Simulation summary

Task: estimate the PBEsol result for intermetallic Cr3Au5 (Cmmm) (-3% biaxial strain in the (001) plane) (remark: not the ground state).
Answer: D(E) averaged from about 0.2 eV below to about 0.2 eV above EF 0.769 states/eV per atom, spin polarization P close to the Fermi level 38.22 %, largest on-site spin moment 3.521 μB, strain energy 19.00 meV atom⁻¹ and average in-plane stress (σxx + σyy)/2 (tensile > 0) -6.525 GPa

Task: estimate the PET-OMat-S (machine-learned potential) result for Sc2InSe4Cl (C2/m).
Answer: lowest optical-branch frequency at the BZ center (negative for an imaginary mode) -91.02 cm⁻¹

Task: estimate the r2SCAN result for the barium carbide BaC2 (C2/m).
Answer: directionally averaged hole effective mass (harmonic mean) 3.955 m₀

Q: What does r2SCAN give for Ir3RuO8 (Immm) (+2% uniaxial strain along [100]) (remark: doubtful)?
A: The strain energy is 6.800 meV atom⁻¹.

Task: estimate the PBEsol result for intermetallic CaAu3Ga (I4mm) (on the lattice of SrAu3Ga).
Answer: D(E) averaged from about 0.2 eV below to about 0.2 eV above EF 0.415 states/eV per atom

Q: What does HLE17 give for MgZnPbCrO6 (R3)?
A: The calculated lowest direct bandgap is 0.634 eV.

Task: estimate the rVV10 result for C2H18CdN2O12S2 (P-1) (-0.8% biaxial strain in the (001) plane) (remark: doubtful).
Answer: directionally averaged hole effective mass (harmonic mean) 3.789 m₀

Q: What does HSE06 give for KBiSTe (R3m) (R3m order with 50% unlike pairs)?
A: The calculated band gap Eg is 1.9 eV.

Q: What does MACE-MPA-0 (machine-learned potential) give for HfSn2GeO8 (Cmmm)?
A: The Voigt–Reuss–Hill shear modulus is 94.18 GPa, the modulus of elasticity (Hill average) is 240.6 GPa, the ν_VRH is 0.278, the longitudinal wave velocity of the polycrystalline aggregate is 6.524 km s⁻¹, the aggregate shear-wave velocity VS is 3.620 km s⁻¹ and the Debye temperature from elastic constants is 526.2 K.

Task: estimate the HSE06 result for Cs2KCoC6N6 (Fm-3m) (remark: doubtful: two programs disagree under PBEsol).
Answer: effective mass of electrons 0.70 m₀

Task: estimate the WC result for Au7Si2 (P-3m1).
Answer: D(E) averaged from about 0.2 eV below to about 0.2 eV above EF 0.320 states/eV per atom

Experiment gives unstrained Fe (phase not stated) a band gap of 0 eV (a metal, no gap).
Q: What does PBEsol give for Fe (Fm-3m) (+1.5% uniaxial strain along [111], other dimensions held)?
A: The calculated band gap Eg is 0.0 eV.

Task: estimate the HSE06 result for intermetallic Nb2Sn (P6_3/mmc) (remark: doubtful: it includes the strain energy of another functional's geometry).
Answer: formation energy -0.1 eV/atom

Task: estimate the HSE06 result for the barium vanadium chloride BaVCl6 (R-3).
Answer: largest on-site spin moment 1.030 μB

Task: estimate the PBEsol result for intermetallic Mn7LiCu4 (Pmm2) (remark: doubtful).
Answer: D_calc 7.981 g cm⁻³, mean nearest-neighbor separation 2.433 Å, a 2.501 Å, b 7.606 Å, unit-cell parameter c 7.062 Å and ⟨dNN⟩ (Mn site, 12-fold coordination) 2.502 Å

Task: estimate the PBEsol+DMFT result for intermetallic Zr4FeNiBi2 (Pm).
Answer: largest local d moment surviving at long times in the paramagnet 0.264 μB, largest instantaneous d-electron local moment 1.781 μB and mass enhancement m*/m 1.121